Simulation summary

InGaZnO4 with an amorphous structure, O atom (bonded to 1 In and 3 Zn; 3.15 Å from the defect) at interstitial H (charge -1; as H on metal; nearest metals Zn at 1.7 Å, Zn at 1.7 Å, Ga at 2.8 Å, Zn at 3.4 Å and Ga at 3.5 Å) by LAK on r2SCAN geometries (remark: such values missed their lab check; a learned potential made the glass; usually not the lowest form at this charge; includes a lasting rearrangement of the glass) => ¹⁷O quadrupolar coupling constant C_Q -2.55 MHz